First-principles data

NaFeP2S7 in C2 by GGA-PBE => mean distance from the Fe site to its 6 nearest neighbours 2.326 Å
PdFeTe2Se2 in P2/m by GGA-PBEsol => mean distance from the Fe site to its 6 nearest neighbours 2.422 Å